At the HSE06 level, V_Ga near the SiO2/GaN(1-100) interface (in the GaN, 0.6 Å away from interface 2, site bonded to 3 nitrogen and 1 oxygen atoms) (remark: one site in one model) shows a net magnetic moment (spin only) in charge state -1 of 0.00 Bohr magnetons and a shortest N–N internuclear distance across the vacancy with defect charge q = -1 of 1.47 Å.
According to HSE06, Al on Zr's site next to N on O's site in monoclinic ZrO2 (P21/c) (charge -1, spin 1/2, on the O site with 3 Zr at a mean 2.09 Å, about C1 symmetry, nucleus: N with 1 Al at 2.00 Å and 2 Zr at 2.20 to 2.22 Å, part of the defect and with the most spin) (remark: this charge is never the stable one) has a site-projected net spin of p character (PAW sphere) of 0.530 electrons.
At the TASK on r2SCAN geometries level, BAs (space group F-43m) doped with C to 2.3×10²¹ cm⁻³ (6.25% substitution of As) (periodic neutral impurities, r2SCAN lattice of the undoped host, spin-orbit coupling neglected) (remark: not checked against measurements) shows an E_VBM − EF of 0.637 eV and an εc − εF of 2.229 eV.
At the PBEsol on HSE06 geometries level, a S-for-O substitution adjacent to a Zr-for-Si substitution (SO–ZrSi) in alpha-quartz SiO2 (P3221, trigonal) (charge +1, spin 1/2, about C1 symmetry, nucleus: O with 1 Si at 1.61 Å and 1 Zr at 1.94 Å, 2.82 Å from the atom with the most spin) shows a ¹⁷O isotropic hyperfine coupling constant of -14.1 MHz, an electron–nuclear dipolar coupling constant T for ¹⁷O (A∥ = A_iso + 2T) of -7.50 MHz, an e²qQ/h for ¹⁷O of -2.39 MHz and a Voronoi spin population of the atom of 0.050 electrons.
At the rev-vdW-DF2 level, gaseous AlC10H17, the monomer of Al3(C5Me5)3H6 (from the crystal with space group Pna21, 4 formula units per primitive cell) shows a dipole moment of 2.30 D.
According to PBEsol + harmonic transition-state theory on rescaled r2SCAN geometries and vibrations, F(i) diffusion in cubic VC (Fm-3m, cubic) (resting configuration: F substitutes for C and expels it, in F2 gas at 1 bar, ideal dilute solution without compound formation) (remark: not checked against measurements; run without spin, though r2SCAN would give the crystal moments; the small cell strains the saddle, raising its energy; a lower path may have been missed) has a log10 permeability in atoms/(m·s) at 100 °C of -35.8, a log10 permeability in atoms/(m·s) at 400 °C of -11.2 and a log10 permeability in atoms/(m·s) at 800 °C of 0.2.
According to r2SCAN+rVV10, wurtzite-type AlN with magnesium substituted on 8.33% and zirconium on 8.33% of the cation sites ((0001) film, +2% biaxial strain, one Al40Mg4Zr4N48 SQS, lowest-barrier unconstrained switching path found, 48 f.u.) has a volume per cation site at the transition state of 22.39 Å^3, an axial ratio c/a at the transition state of 1.523 and a calculated electronic band gap (at the transition state) of 2.62 eV.
At the r2SCAN+rVV10 level, the reaction Ta-N + HCl → Ta-Cl + H-N of one molecule with one Ta-N bond in Ta3N5 glass (single representative site, r(Ta–N) = 2.12 Å, 6 N on the attacked Ta, 4 Ta on the leaving N, angles to the bond 88°/99°/171°) (remark: a learned potential made the glass; other bonds change too; the molecule splits at another bond first; the attacked bond doesn't fully break) shows a ZPE(products) − ZPE(free reactant molecule) − ZPE(empty glass) of 0.16 eV.
At the RPBE on r2SCAN geometries level, Au_i in amorphous Ta4N (initially placed in the largest voids and relaxed, averaged over sites) (remark: not checked against measurements; a learned potential made the glass) shows a solution energy with bulk gold as the reference state of -0.32 eV.
At the r2SCAN with semicore states level, the 24 In atoms in amorphous In-Zn mixed oxide with a molar In-to-Zn ratio of 1:2 (defect-free, melt-quenched sample 7) (remark: such values missed their lab check, which had only other elements; a learned potential made the glass) shows an average magnitude of the ¹¹⁵In quadrupole coupling constant C_Q over all In atoms of 208 MHz, an average absolute nuclear quadrupole coupling constant (C_Q) of ¹¹⁵In for the 8 sites with 5-fold oxygen coordination of 211 MHz and an average absolute nuclear quadrupole coupling constant (C_Q) of ¹¹⁵In for the 16 sites with 6-fold oxygen coordination of 206 MHz.
According to CCSD(T)//ωB97X-D3(BJ), the gas-phase dissociative ionization e⁻ + GeMe3(NCO) → GeMe3⁺ + NCO + 2 e⁻ (remark: not checked against measurements) has a thermochemical threshold Eth(0 K) of 10.95 eV.
According to r2SCAN+rVV10, one H2O molecule in GeS2 glass (at one cell's bottleneck, in a ring of 9 Ge and 9 S atoms, centred 2.72 Å from the nearest atom of the undisturbed glass, closest contact H to S 2.31 Å) (remark: a learned potential made the glass; a lower path may be missing) has a hop length of 3.5 Å, a greatest start-to-end displacement of an atom of the glass matrix in the activated hop of 0.4 Å, an ETS − E(shallower site) for that single hop at coarser settings of 0.10 eV and an energy barrier for that single jump from its lower-energy side at coarser settings of 0.24 eV.
At the optB88-vdW//rev-vdW-DF2 level, the reaction Ni(tmeda)(CH3)Cl* → Ni(tmeda)Cl* + CH3* on Al-terminated NiAl(100) (tmeda: tetramethylethylenediamine) (remark: this method puts whole depositions too far uphill; a bond is so stretched that an adsorbate may be little more than its pieces) shows a ΔrE for separately adsorbed species of -1.34 eV.
According to r²SCAN, an O atom (bonded to 1 In and 2 Ga; 3.72 Å from the defect) at interstitial H (charge +1; as a hydroxyl; nearest metals Ga at 2.4 Å, Ga at 2.5 Å, Ga at 3.2 Å, Ga at 3.2 Å and In at 3.5 Å) in amorphous In-Ga-Zn oxide (In:Ga:Zn = 2:3:1) (remark: not checked against measurements; a learned potential made the glass; includes a lasting rearrangement of the glass; without the cell's charged background, about 0.2 eV higher per unit of positive charge; with the core hole its sign may differ) has an O 1s binding energy shift in the initial-state approximation, relative to the O mean in the pristine film of 0.48 eV and a defect-induced initial-state shift in the O 1s binding energy of the same atom of 0.23 eV.
At the r2SCAN on HSE06 geometries level, a Ca-for-Ga substitution adjacent to an O-site vacancy (CaGa–VO) in monoclinic Ga2O3 (charge +3, spin 1, on the Ga site with 4 O at a mean 1.84 Å and the O site with 3 Ga at a mean 1.91 Å, about C1 symmetry, nucleus: O with 3 Ga at 1.84 to 1.98 Å, 2.55 Å from the atom with the most spin) shows an e²qQ/h for ¹⁷O of 2.69 MHz and a Voronoi spin population of the atom of 0.154 electrons.
According to RPBE on rescaled rev-vdW-DF2 geometries, Ge in place of one Si atom 2.6 Å below the Si/Ti-terminated Ti5Si3(0001) surface (remark: the same calculation in rev-vdW-DF2 missed its lab check on pure metals) has a ΔE_sub (Ge from Ge(s), Si to Si(s)) of 0.25 eV.
According to optB86b-vdW on r2SCAN geometries, a Zn-for-C substitution (ZnC) in cubic ZrC (Fm-3m, cubic) (remark: not checked against measurements) has a dissolution energy of Zn with bulk Zn and diamond as reference states of 3.08 eV.
At the r2SCAN with semicore states level, an O atom (bonded to 1 In, 1 Ga and 2 Zn at 1.98 to 2.13 Å) in amorphous phase of In-Ga-Zn-O with 2:1:2 cation stoichiometry (defect-free, melt-quenched sample 6) (remark: such values missed their lab check; a learned potential made the glass) shows a C_Q(¹⁷O) of -2.34 MHz.
According to r²SCAN, monoclinic (P21/c) Hf0.75Zr0.25O2 with Gd on 12.5% of the cation sites and compensating vacancies on 3.12% of the O sites (stress-free, one quasi-random Hf21Zr7Gd4O62 cell) (remark: not checked against measurements) has an energy referenced to the polar Pca21 structure of -28.4 meV per formula unit.
According to r2SCAN on HSE06 geometries, Rh on Si's site in β-Si3N4 (P63/m) (charge 0, spin 1/2, about Cs symmetry, nucleus: Rh with 4 N at 1.84 to 2.00 Å, part of the defect and with the most spin) has a Voronoi spin population of the atom of 0.551 electrons.
At the r²SCAN level, 3C-SiC (F-43m) with Mn on 3.12% of the Si sites (1.5×10²¹ cm⁻³) (periodic array of neutral dopants, at the undoped r2SCAN lattice, no spin-orbit coupling) (remark: not checked against measurements) shows a change in energy with doping of the lowest level split from the top of the valence band, for majority spin of -0.182 eV, a spectral weight of the lowest majority-spin VBM-derived level of 82 %, a majority-spin VB edge shift (doped − undoped), second-lowest split level of 1.349 eV and a 2nd-lowest Ev sublevel spectral weight (majority spin) of 10 %.
According to r²SCAN, Hf0.5Zr0.5O2 (polar orthorhombic, No. 29) doped with La and W on 6.25% and 3.12% of the cation sites respectively (fully relaxed Zr15Hf14La2WO64 supercell, one special quasi-random structure) (remark: not checked against measurements) has a unit-cell edge length a of 5.303 Å, a lattice constant b of 5.095 Å and a lattice constant c of 5.117 Å.
According to PBEsol, the Au adatom on single-layer 1T-HfSe2 (remark: the same calculation in r2SCAN+rVV10 missed its lab check on metal adatoms) has an atomic adsorption energy with respect to the isolated atom (negative means binding) of -2.071 eV.
At the PBEsol ΔSCF on r2SCAN+rVV10 geometries level, a C atom (in C6H18N3Zr; bonded to 3 H and N; one of 6 alike) of the adsorbed product of the step Si-H* + Zr(NMe2)4 → Si-Zr(NMe2)3* + HNMe2 on (2×1)-reconstructed Si0.5Ge0.5(100) with each dimer atom capped by a single H (θ = 0.82 nm⁻²) (remark: not checked against measurements; one random arrangement of the alloy; the product may have lower forms) shows a carbon 1s core-level binding-energy shift relative to gas-phase TDMAZ C bonded to 3 H and N, averaged over 8 atoms of -0.02 eV.
According to LDA, scandium-doped Hf0.5Zr0.5O2, antipolar orthorhombic phase (Pbca), 12.5% of cation sites doped, 3.12% of oxygen sites vacant as compensation (epitaxially strained to the (001) plane of the polar phase at 0% biaxial strain, in its own lowest-energy orientation, single Hf14Zr14Sc4O62 SQS) (remark: not checked against measurements) has a calculated electronic band gap (counting any defect levels) of 3.68 eV.
At the RPBE//r2SCAN+rVV10 level, the removal of one surface atom as InI(g) on I-adsorbed InP(110) (θ = 4.1 I/nm², initially adsorbate-free surface) (1.47 nm² supercell) (remark: not checked against measurements; a rebuilt layer, which a real surface needn't reach; an upper bound) shows an energy required for removal at the least strongly held site found, any ligands being taken from the surface of 1.59 eV.
According to optB88-vdW//rev-vdW-DF2, the reaction 7 Al(C2H5)3(g) + [NiCl2]2(g) → Ni2Al3(s) + 4 Al(C2H5)2Cl(g) + 13 C2H4(g) + 13/2 H2(g) (remark: this method missed its lab check, putting depositions too far uphill) has a ΔE_rxn (electronic) of 1.99 eV, a ΔG at 200 °C with each gas at 1 bar of -8.88 eV, a ΔG at 300 °C with each gas at 1 bar of -10.77 eV and a ΔG at 400 °C with each gas at 1 bar of -12.65 eV.
According to rev-vdW-DF2, the band of the skeletal bend at CH bonded to two C and two Mo (the lower in wavenumber of 2 such; 2 modes per cell) at the reacting site before the step C5H5* → C5H4* + H* (earlier: Cp is adsorbed alone) on bare Mo(110) surface (1.1 nm² surface cell) (remark: not checked against measurements) has an IR intensity per cell from the dynamic dipole normal to the surface of 0.0 km/mol.
At the PBEsol on HSE06 geometries level, substitutional As adjacent to substitutional Be (AsC–BeC) in cubic diamond (C) (charge 0, spin 1/2, about C3v symmetry, nucleus: C with 4 C at 1.53 to 1.54 Å, 4.91 Å from the atom with the most spin, mean of 3 alike) shows an A_iso(¹³C) of 12.9 MHz, a b(¹³C) (where A∥ = a + 2b) of 2.15 MHz and a Voronoi spin population of the atom of 0.017 electrons.
At the harmonic transition-state theory on RPBE//rev-vdW-DF2 level, the reaction Ru(C6H6)(chd)* → Ru(chd)* + C6H6* on Ru(10-15) precovered with 5.9 O per nm² (1.69 nm² cell, chd: 1,3-cyclohexadiene) (remark: the layer rearranges into a higher form than its reference, and a lower one may exist; the search may have missed a lower arrangement of the layer; may be too fast, as any rise to the separated fragments isn't counted) shows a log10(sr) at 300 °C, with sr the reactive sticking coefficient without blocking by the layer of -6.4.
At the r2SCAN + transition-state theory level, H interstitial in amorphous In-Si-Zn-O (In:Si:Zn = 3:1:2) (N = 145 atoms, sample 1) (remark: a learned potential made the glass; not checked against measurements) shows a H/D diffusivity ratio, DH/DD, at 100 °C of 1.1, a H/D diffusivity ratio, DH/DD, at 200 °C of 1.1, a H/D diffusivity ratio, DH/DD, at 300 °C of 1.2 and a H/D diffusivity ratio, DH/DD, at 400 °C of 1.2.
According to r2SCAN molecular dynamics, one impact of a neutral 25 eV Ar atom on O/W(110) with 14.2 O per nm² added to the bare surface (normal incidence, aimed 0.1 Å from the highest W atom, on a line passing 1.59 Å from O 1.2 Å above the top and 1.61 Å from O 1.2 Å above the top, slab at 0 K, depth measured below the host's highest atom, negative above it) (remark: one trajectory, not a mean) has a projectile nearest-neighbour distance after 44.3 fs of 2.49 Å, a projectile nearest-neighbour distance after 54.9 fs of 2.69 Å, a projectile nearest-neighbour distance after 65.2 fs of 2.97 Å and a projectile nearest-neighbour distance after 75.4 fs of 3.49 Å.